Within PBEsol, La4FeCo3Sn4N4 (I-42m) is found to have a net spin moment of 0.2 Bohr magnetons per atom.

Within PET-OMAD-S (machine-learned potential), AgPd₈ (I4/mmm) is found to have a formation energy per atom of 0.0 eV per atom.

Within PBEsol, CoIr₂Mo₂Si₄ (Imm2) is found to have a V/N of 15 Å³ per atom.

Within N12, Ag₂Au₂La (101) (I4/mmm) (d_slab = 11.5 Å) is found to have a surface formation energy of 1.0 J/m^2.